hexagonal ordered ScTe0.5Se0.5 (space group P-6m2), +1.5% [0001] uniaxial strain by PBEsol => electron-phonon resistivity at 300 K 46.1 μΩ·cm
MgLaNi2Ga2 (space group P-3m1) by r2SCAN => electron-phonon resistivity at 300 K 27.3 μΩ·cm